First-principles data

nickelskutterudite (NiAs₃) (Im-3)
functional: r²SCAN
density: 6.50 g/cm³
energy above competing phases: 18 meV/atom
cohesive energy: 3.51 eV/atom
states at Fermi level: 0.59 per eV per atom
expt.: density = 6.43 g/cm³ (skutterudite)

Ba₂CeThAs₄ (Imma)
functional: r2SCAN+rVV10
density: 6.30 g/cm³
energy above competing phases: 22 meV/atom
cohesive energy: 4.95 eV/atom

Ti2AsSe (P63/mmc)
functional: r2SCAN+rVV10
density: 5.89 g/cm³
energy above competing phases: 48 meV/atom
cohesive energy: 5.04 eV/atom
states at Fermi level: 0.56 per eV per atom

PtZnSn (F-43m)
functional: r²SCAN
density: 10.75 g/cm³
energy above competing phases: 8 meV/atom
cohesive energy: 3.96 eV/atom
states at Fermi level: 0.36 per eV per atom

Pd₇Te₃ (C2/m)
functional: r²SCAN
density: 10.45 g/cm³
energy above competing phases: 102 meV/atom
cohesive energy: 3.77 eV/atom
states at Fermi level: 0.58 per eV per atom

WMo2Tc3Al (P42/mmc)
functional: r²SCAN
density: 11.09 g/cm³
energy above competing phases: 123 meV/atom
cohesive energy: 6.04 eV/atom
states at Fermi level: 0.71 per eV per atom

PtHf₁₁S₂₄ (P-31m)
functional: HSE06+D3
density: 6.44 g/cm³
energy above competing phases: 29 meV/atom

Er3Fe2C3 (Pnma)
functional: r²SCAN
density: 8.98 g/cm³
energy above competing phases: 93 meV/atom
states at Fermi level: 0.29 per eV per atom

Li₂CaO (P4/nmm)
functional: r²SCAN
density: 1.68 g/cm³
energy above competing phases: 21 meV/atom
cohesive energy: 3.61 eV/atom
states at Fermi level: 0.25 per eV per atom

(NH₄)₃PbBiGe₂Te₄F₄ (R3m)
functional: optB86b-vdW
density: 4.60 g/cm³
energy above competing phases: 32 meV/atom

Ti₄NbN₅ (I4/m)
functional: r²SCAN
density: 6.04 g/cm³
energy above competing phases: 39 meV/atom
cohesive energy: 6.69 eV/atom
states at Fermi level: 0.35 per eV per atom

Zn15Al4O20 (I-4)
functional: r²SCAN
density: 5.06 g/cm³
energy above competing phases: 108 meV/atom
cohesive energy: 4.33 eV/atom
states at Fermi level: 0.05 per eV per atom

Ti₃Ru₂OsP₃ (Pnma)
functional: r2SCAN+rVV10
density: 8.50 g/cm³
energy above competing phases: -3 meV/atom
cohesive energy: 6.33 eV/atom
states at Fermi level: 0.67 per eV per atom

K₃CoO₄ (Fmm2)
functional: r2SCAN+U
density: 2.88 g/cm³
energy above competing phases: 92 meV/atom

CaGaC₃ (P6/mmm)
functional: r²SCAN
density: 3.48 g/cm³
energy above competing phases: -37 meV/atom
cohesive energy: 5.84 eV/atom
states at Fermi level: 0.20 per eV per atom

LiPtTe (F-43m)
functional: r2SCAN+rVV10
density: 9.44 g/cm³
energy above competing phases: 81 meV/atom
cohesive energy: 4.06 eV/atom
states at Fermi level: 0.44 per eV per atom

AcPd (Pm-3m)
functional: r²SCAN
density: 10.11 g/cm³
cohesive energy: 4.53 eV/atom
states at Fermi level: 0.713 per eV per atom

TiP2O7 (Pc)
functional: r2SCAN+rVV10
density: 2.80 g/cm³
energy above competing phases: 116 meV/atom
cohesive energy: 5.80 eV/atom
expt.: TiP2O7 (cubic, Pa-3): density = 3.106 g/cm³ (x-ray data)

CoO₂ (Pnnm)
functional: r²SCAN
density: 5.96 g/cm³
energy above competing phases: -11 meV/atom
cohesive energy: 4.59 eV/atom
states at Fermi level: 0.14 per eV per atom

Ag₈TlSe (Cmcm)
functional: r2SCAN+rVV10
density: 9.91 g/cm³
cohesive energy: 3.12 eV/atom
states at Fermi level: 0.246 per eV per atom

Ni₃MnO₄ (Pm-3m)
functional: r2SCAN+U
density: 6.37 g/cm³
energy above competing phases: 41 meV/atom

Y₂Ti₂O₇ (P2₁)
functional: r²SCAN
density: 4.98 g/cm³
energy above competing phases: -19 meV/atom
cohesive energy: 7.06 eV/atom
expt.: Y2Ti2O7 (pyrochlore, Fd-3m): density = 5.03 g/cm³ (directly measured density)

ZnAl₃GeN₅ (P2₁)
functional: r²SCAN
density: 4.45 g/cm³
energy above competing phases: 3 meV/atom
cohesive energy: 5.12 eV/atom

CaZr₃N₄ (Pm-3m)
functional: r²SCAN
density: 6.19 g/cm³
energy above competing phases: 63 meV/atom
cohesive energy: 6.59 eV/atom
states at Fermi level: 0.20 per eV per atom